Simulation summary

Compound & Symmetry & Case & experiment & Theory & Remark & net magnetization [μB per atom] \\
\hline
CsTmO2 & R-3m & - & - & LDA (VWN) & - & 0.5 \\
Cs2MnCdBr6 & P-6m2 & (2+2) SL & - & r2SCAN & not the ground state & 0.5 \\
Ni6MnBi & Fm-3m & (1+1) SL & - & r2SCAN & - & 0.8 \\
neptunyl difluoride (NpO2F2) & - & freestanding sheet, bilayer, parallel stacking, O over F & - & r2SCAN+rVV10 & - & 0.2 \\
MnFeNi4Si2 & P4/mmm & - & - & HSE06 & - & 1.1 \\
MnCu5 & Amm2 & - & - & PBEsol & not the ground state & 0.6 \\
L12 CrPt3 & Pm-3m & - & saturation moment per atom 0.545 μB (Cu3Au type, 0 K, ordered state) & MS-B86bl & - & 0.7 \\
U2SOTe2 & P-4m2 & (1+1) SL & - & LDA & - & 0.7 \\
Sr2Ca2NiCo3 & Pm & (2+2) SL & - & r2SCAN & - & 0.5 \\
TaNbFe4Pt2 & P4/mmm & (1+1) SL & - & WC & - & 0.7 \\
Pt4CoNi & P4/nmm & - & - & OFR2 & - & 0.7 \\
vanadium(IV) selenide (VSe2) & R3m & - & - & rev-vdW-DF2 & - & 0.1 \\
MnRu2Sb & P4/mmm & - & - & AM05 & - & 1.0 \\
BaEuZn4Si3Ge & Amm2 & (1+1) SL & - & r2SCAN & - & 0.7 \\
TaCo2 & Fd-3m & - & - & HSE06 & - & 0.7 \\
MoPt3 & Pm-3m & - & - & HSE06 & - & 0.5 \\